Q: What does r2SCAN meta-GGA give for Al2 Co5 Zr1 (R-3m) (remark: doubtful)?
A: The density of states within about 0.2 eV of the Fermi level is 0.488 states/eV per atom, the spin polarisation near the Fermi level is -17.85 % and the largest spin moment on one atom is 2.240 μB.

Q: What does MACE-MPA-0 (machine-learned potential) give for Ni1 Te4 Y5 (I4/m)?
A: The shear modulus (Hill average) is 29.70 GPa, the Young's modulus (Hill average) is 75.59 GPa, the elastic constant C11 is 104.8 GPa, the elastic constant C12 is 34.18 GPa, the elastic constant C13 is 21.69 GPa and the elastic constant C33 is 134.7 GPa.

Q: What does LMBJ give for BaHfSb2O8 (P-3m1)?
A: The electron effective mass is 0.56 m_e.

Q: What does LAK give for beta-CuAlO2?
A: The theoretical band gap is 0.55 eV.

Q: What does r2SCAN meta-GGA give for Mo1 P2 V1 (P3m1)?
A: The formation energy is -0.76 eV/atom.

Q: What does AM05 give for Fe1 Hf3 Rh2 (P4/mmm) ((001) in-plane biaxial strain of +2.4%, no out-of-plane cell relaxation) (remark: doubtful)?
A: The magnetic moment is 0.14 μB/atom.

Q: What does DFT-LDA give for C2H4N2S2 (P21/c)?
A: The theoretical smallest direct gap is 2.208 eV.

Q: What does HISS give for phi-AgIn2 (I4/mcm) (-1.5% uniaxial strain along [001]) (remark: doubtful: the k-mesh, or the interpolation on it, may be too coarse)?
A: The energy relative to the unstrained cell is 0.897 meV/atom and the uniaxial stress, positive in tension is -1.301 GPa.

Task: estimate the DFT (PBEsol) result for V4O5 (I4/m) (on the lattice of Ti4O5).
Answer: density of states within about 0.2 eV of the Fermi level 0.790 states/eV per atom, spin polarisation near the Fermi level 64.65 % and largest spin moment on one atom 1.085 μB

Q: What does MACE-MPA-0 (machine-learned potential) give for Ni5SnAs2 (Immm)?
A: The volume is 13.9 Å³/atom.

Task: estimate the HSE06 hybrid DFT result for Pb5 S2 Se1 Te2 (I4mm) (at p = 2 GPa).
Answer: theoretical band gap 0.64 eV

Task: estimate the HSE06 hybrid DFT result for Al1 Cd1 S1 Sb1 (R3m).
Answer: theoretical smallest direct gap 1.030 eV

Q: What does r2SCAN meta-GGA give for Mg1 Mn2 S2 Se4 Zn3 (Cm) (lattice parameters set to MgZn3Cd2S2Se4 values)?
A: The hole mass (harmonic mean over directions) is 0.436 m_e and the largest spin moment on one atom is 4.430 μB.

Task: estimate the r2SCAN meta-GGA result for Co1 Rh1 Sc1 Si2 (C2) (-0.5% axial strain in the [100] direction).
Answer: longest distance from Si to its first shell of neighbours 2.376 Å and mean transverse strain 0.110 %

Q: What does GW (G0W0@r²SCAN) give for Cd4 Hg2 S3 Se3 (P3m1) (biaxially strained by +1.6% in the (0001) plane)?
A: The theoretical smallest direct gap is 0.742 eV.

Task: estimate the DFT (PBEsol) result for Hg3ZnTe4 (R3m).
Answer: volume 32.9 Å³/atom